Simulation summary

| Formula | Space group | Method | Remark | Result |
|---|---|---|---|---|
| Sr$_5$Pa$_3$O$_{12}$ (strontium protactinium oxide) | P-62m | r2SCAN | metallic, and in good metals electrons carry most of the heat | bulk over shear modulus 1.86; longitudinal sound speed 4.98 km/s; transverse sound speed 2.79 km/s; mean sound speed 3.10 km/s; Debye temperature 365 K; minimum lattice thermal conductivity 0.92 W/(m K) |
| LaIrSn2 | Immm | r2SCAN | - | plasma frequency 2.76 eV; rms Fermi velocity 4.30 ×10⁵ m/s; resistivity times mean free path 29.9 ×10⁻¹⁶ Ω m²; lowest plasma frequency 1.76 eV; highest plasma frequency 4.04 eV; resistivity times mean free path along best axis 14.9 ×10⁻¹⁶ Ω m² |
| La$_2$Rh$_4$InSb$_3$ (lanthanum rhodium indium antimonide) | P-4m2 | r2SCAN | - | volume 21.7 Å³/atom |
| Sc$_2$Pd$_3$Si (scandium palladium silicide) | P6$_3$/mmc | r2SCAN | - | colour CIELAB (L*) 79; colour CIELAB (a*) 4; colour CIELAB (b*) 1; colour CIELAB (C*) 5 |
| NaZnSbS3 | P21/m | r2SCAN+rVV10 | - | formation energy -0.77 eV/atom |
| Na6CdGe2 | C2/m | r2SCAN | - | states at the Fermi level per eV per atom of its element (Cd 4d) 0.002; states at the Fermi level per eV per atom of its element (Ge 4s) 0.003; states at the Fermi level per eV per atom of its element (Ge 4p) 0.12 |
| Sc$_3$RhPd$_2$ intermetallic | P4/mmm | r2SCAN | - | wavelength (dip in reflectance) 420 nm; reflectance (dip in reflectance) 23 % |
| ScSbO$_4$ | P2$_1$/c | r2SCAN | - | nearest neighbours (Sb–O) 1.95 Å; nearest neighbours (Sc–O) 2.09 Å |